First-principles data

## HfZr2N4 (Cmcm)
DFT-HSE06 results
elastic modulus E at the HSE06 level: 319 GPa
modulus of rigidity: 124.5 GPa
B (HSE06): 244 GPa
isotropic aggregate Poisson's ratio: 0.282

## layered perovskite Ca3O7Ti2
DFT-HSE06 results
elastic modulus E at the HSE06 level: 203 GPa
modulus of rigidity: 79.5 GPa
B (HSE06): 153 GPa
isotropic aggregate Poisson's ratio: 0.279

## Cu2O5Sc2 (Pna2_1)
DFT-HSE06 results
elastic modulus E at the HSE06 level: 191 GPa
shear modulus calculated with the HSE06 hybrid functional: 74 GPa
B (HSE06): 157 GPa
E/ρ: 39.1 GPa cm³/g

## CuS8Sc5 (F-43m)
DFT-HSE06 results
elastic modulus E at the HSE06 level: 74 GPa
modulus of rigidity: 28 GPa
incompressibility: 76 GPa
minimum shear modulus: 19.6 GPa
minimum Poisson's ratio over all directions: 0.117

## ilmenite-type magnesium metastannate (R-3)
DFT-HSE06 results
elastic modulus E at the HSE06 level: 214 GPa
modulus of rigidity: 84 GPa
incompressibility: 160 GPa
minimum shear modulus: 65.8 GPa
relative contribution of the least compressible direction to the bulk compressibility: 27.2 %

## potassium ditelluride (P6_3/mmc)
DFT-HSE06 results
elastic modulus E at the HSE06 level: 17 GPa
modulus of rigidity: 6.6 GPa
B (HSE06): 12 GPa
isotropic aggregate Poisson's ratio: 0.268

## CaO6SnTi2 (Amm2)
DFT-HSE06 results
elastic modulus E at the HSE06 level: 133 GPa
modulus of rigidity: 53 GPa
incompressibility: 91 GPa
minimum shear modulus: 30.1 GPa
relative contribution of the least compressible direction to the bulk compressibility: 5.9 %

## chalcopyrite lithium indium telluride
DFT-HSE06 results
elastic modulus E at the HSE06 level: 32 GPa
shear modulus calculated with the HSE06 hybrid functional: 12 GPa
incompressibility: 26.3 GPa

## yttrium indium oxide (P6_3cm)
DFT-HSE06 results
elastic modulus E at the HSE06 level: 176 GPa
shear modulus calculated with the HSE06 hybrid functional: 67 GPa
B (HSE06): 159 GPa
E/ρ: 29.3 GPa cm³/g